Computed values

[LDA] tetragonal ordered Cs0.5K1.5In3 (I4mm, no. 107) (remark: doubtful: it includes the strain energy of another functional's geometry): alloy formation enthalpy from the I4/mmm parent compounds Cs2In3 and K2In3 = 7.624 meV atom⁻¹
[r2SCAN] cubic IrCa4 (Pm-3m, no. 221), neutral calcium vacancy (2-fold site), 40-atom supercell: average DOS within approximately ±0.4 eV of the Fermi level = 0.599 states/eV per atom
[PBEsol] MnW2Ti, (110)-oriented film, ≈9 Å thick, Ti → Hf substitution at the outermost Ti sites: magnetic moment = 0.2 μ_B/atom
[r2SCAN] Mg4Ta3MnN8 (R-3m): lattice parameter a = 6.151 Å, c = 15.22 Å
[PBEsol] tetragonal Au2Mg2Ca (I4/mmm, no. 139), strontium substitutional on calcium, 1 in every 5 substituted: average DOS within approximately ±0.4 eV of the Fermi level = 0.446 states/eV per atom
[HISS+SOC] tetragonal BiAgBa (100) surface (P4/nmm, no. 129), film 10.0 angstroms in thickness: VBM depth below vacuum = 2.9 eV
[PBEsol] monoclinic Sn3Cu8Ag (C2, no. 5), neutral copper vacancy (site 3 of 5), 48-atom supercell: average DOS within approximately ±0.4 eV of the Fermi level = 0.272 states/eV per atom
[r2SCAN] Sr2Zn4InAl3 (P-4m2), neutral Sr interstitial, 30-atom cell, from the pure elements (remark: doubtful): defect formation energy = 3.3 eV
[r2SCAN] K3LaF6 (C2/m): electron band mass = 0.61 m_e
[LDA] tetragonal BaLi2SiTe4 (100) surface (I-42m, no. 121), film 11.2 angstroms in thickness: calculated electronic band gap = 1.2 eV
[mBEEF] L10 NiFe (110) surface, film 7.0 angstroms in thickness: average DOS within approximately ±0.2 eV of the Fermi level = 0.888 states/eV per atom, near-EF spin polarization = -68.54 %, largest local spin magnetic moment μ_spin = 3.095 μ_B
[PBEsol] VFe2Pb3 (Cmmm): ΔHf = 0.3 eV atom⁻¹
[r2SCAN] TaHfS3Se, niobium substitutional on tantalum in a sheet, 1 in every 6 substituted: lattice parameter a = 3.531 Å, lattice parameter b = 6.153 Å, out-of-plane distance between the outermost atoms = 3.235 Å, average distance from the impurity site to the 6 nearest atoms = 2.568 Å, ΔA_atom/A_atom = 0.265 %
[PBEsol] CuCo3, (11-20)-oriented film, ~7 Å thick ({110} of the parent cubic lattice), outermost Cu replaced by Pd: magnetic moment = 1.3 μ_B/atom
[LDA] cubic CoSe2 (cobalt diselenide) (Fd-3m, no. 227), (001) slab, film 7.2 angstroms in thickness: average DOS within approximately ±0.2 eV of the Fermi level = 0.924 states/eV per atom
[HISS] rock-salt plutonium monotelluride, yttrium substitutional on plutonium, 1 in every 16 substituted: net magnetic moment of the simulation cell (spin only) = 79.71 μ_B, largest local spin magnetic moment μ_spin = 4.968 μ_B